| compound | system | method | z(B) − z(top atoms of clean surface) [angstrom] | nearest B–Mo separation [angstrom] | Bader charge on B [e] |
|---|---|---|---|---|---|
| interstitial B in the Mo(111) subsurface | 1.9 B nm⁻², minimum-energy site for 2.15 Å ≤ depth ≤ 4.3 Å | rev-vdW-DF2 | -4.23 | 2.00 | -0.91 |